Calculated properties

compound & symmetry & case & method & remark & result \\
\hline
wurtzite-stannite CZTS & - & chlorine substitutional on sulfur (site 3 of 3), 1 in every 16 substituted & EV93 & - & net spin magnetisation per cell 1.001 μB; largest on-site spin moment 0.225 μB \\
MgSc3Fe8 & R3m & neutral Sc vacancy (next to 12 Fe and 4 Sc), 36-atom cell, from the pure elements & DFT (r2SCAN) & - & E$_f$ 3.78 eV \\
Sn$_5$Mg$_2$ & P4/mbm & (101) facet, 7.7 Å thick layer & r²SCAN+D3(BJ)-ATM & - & electronic DOS in a window of about ±0.2 eV centered on the Fermi energy 0.411 states/eV per atom \\
ZnRu$_2$V & Fm-3m & neutral antisite zinc on the vanadium sublattice, 32-atom simulation cell & DFT-PBEsol & - & electronic DOS in a window of about ±0.4 eV centered on the Fermi energy 0.836 states/eV per atom \\
chalcopyrite GaInSb$_2$ & - & (110) facet, 11.2 Å thick layer & MS-PBEl & - & ionization potential 4.48 eV \\
IrRuO$_4$ & Cmmm & neutral carbon interstitial defect, 24-atom simulation cell & hybrid DFT (HSE06) & - & electronic DOS in a window of about ±0.4 eV centered on the Fermi energy 0.259 states/eV per atom \\
NiTaHfSi$_2$ & C2/m & - & r²SCAN+rVV10 & doubtful: it includes the strain energy of another functional's geometry & ΔH$_f$ -0.79 eV/atom \\
Hf$_2$Ge$_3$SiN$_8$ & Cm & - & hybrid DFT (HSE06) & - & calculated widest DOS gap near the Fermi level E$_F$ 2.410 eV; calculated E$_{gap}$ (HOMO-LUMO) 2.410 eV \\
ScYLa$_2$O$_6$ & P2$_1$/c & - & SevenNet-0 (machine-learned potential) & - & K$_0$ 141 GPa \\
24R-silicon carbide & - & chlorine substitutional on carbon (site 3 of 8), 12.5% Cl-doped & hybrid DFT (HSE06) & - & calculated E$_{gap}$ (HOMO-LUMO) 0.000 eV \\
MoLu$_2$O$_6$ & I-42m & - & DFT-PBEsol & - & V/N 13.3 Å³/atom \\
FeSc$_2$Mg & P4/mmm & (110) facet, 8.8 Å thick layer & MS1 & - & electronic DOS in a window of about ±0.2 eV centered on the Fermi energy 1.063 states/eV per atom \\